DFT results

Calculations on SnSiGe₂O₈ (space group P1̄, #2) with MACE-MPA-0+D3(BJ) (machine-learned potential) yield a volume of 9.1 Å³ per atom.